When the reconstructed clean β-Ga₂O₃(010) surface after adsorption of 5.1 HF molecules per nm² (1.37 nm² surface cell) is calculated with r2SCAN+rVV10 (remark: a rebuilt layer, which a real surface needn't reach; from a provisional projection), the ⟨ICOHP⟩ of H–O bonds, added H bound to 1 O is -9.10 eV and the mean H-O bond order (ICOBI) for added H bonded to 1 O is 0.74.
We ran HSE06 hybrid DFT on the La_Hf–V_O pair in m-HfO₂ (O site, CN = 3 (Hf), d_avg = 2.08 Å, M = 1 μB (q = +2), 0 μB (q = +1)) (remark: such energies were too low in their lab check) and found that its E_em for electron capture at q = +2 (vertical, if radiative) is 4.08 eV.
We ran r2SCAN meta-GGA on a Zn atom (bonded to 5 O at 1.94 to 2.29 Å) in InGaZnO₄ (amorphous) (no defects, quench #5) (remark: such values missed their lab check; a learned potential made the glass) and found that its C_Q (e²qQ/h) of ⁶⁷Zn is 22.4 MHz and its quadrupolar asymmetry parameter η_Q is 0.70.
We ran DD-r2SCAN on interstitial Ir in zinc-blende GaAs (F-43m) (net spin 1 μB at charge +2 and 2 μB at charge +1) (remark: the spin is unsure; such values missed their lab check) and found that its Franck–Condon relaxation energy in charge state +2 after a vertical transition from charge state +1 is 0.10 eV, its Huang–Rhys factor on the q = +2 potential energy surface, starting from the q = +1 structure is 6.6, its accepting-mode phonon energy ħΩ for charge state +2, along the +2/+1 configuration coordinate is 13 meV, its Franck–Condon relaxation energy in charge state +1 after a vertical transition from charge state +2 is 0.10 eV, its Huang–Rhys factor on the q = +1 potential energy surface, starting from the q = +2 structure is 6.8 and its accepting-mode phonon energy ħΩ for charge state +1, along the +2/+1 configuration coordinate is 14 meV.
We ran ωB97X-D3(BJ) on gaseous SrCl⁻ (singlet, anion of: strontium monochloride) and found that its d(Sr–Cl) is 2.663 Å.
When a Zn atom (bonded to 4 Mo of the surface) of the adsorbed product of the step ZnEt* → Zn* + Et* (earlier: ZnEt2 dissociates at its bond to Et) on clean Mo(110) surface (adsorbed at an areal density of 0.89/nm²) is calculated with PBEsol ΔSCF on r2SCAN+rVV10 geometries (remark: not checked against measurements; the product may have lower forms), the core-level Zn 2p3/2 binding-energy shift (relative to Zn bonded to 2 C in gaseous ZnEt2, after adding the adsorbate-free surface's work function) is -2.48 eV.
We ran HSE06 on r2SCAN geometries on an O atom (bonded to 1 In and 2 Ga; to 2 In and 1 Ga without the defect; 3.49 Å from the defect) at interstitial H (charge -1; as H on metal; nearest metals Ga at 1.5 Å, In at 1.9 Å, In at 3.1 Å, Ga at 3.2 Å and Ga at 3.2 Å) in amorphous oxide of In and Ga in the atomic ratio 1:1 (remark: such values missed their lab check; a learned potential made the glass; usually not the lowest form at this charge) and found that its ¹⁷O quadrupolar coupling constant C_Q is 5.39 MHz.
We ran a collision-limit estimate on ωB97M-V//PBE0-D3(BJ) on the gas-phase reaction AlMe2(OSiH3) → AlMe(OSiH3) + Me (remark: not checked against measurements) and found that its log10(k∞,max/s⁻¹) at 200 °C is -22.5, its log10(k∞,max/s⁻¹) at 300 °C is -15.6 and its log10(k∞,max/s⁻¹) at 400 °C is -10.7.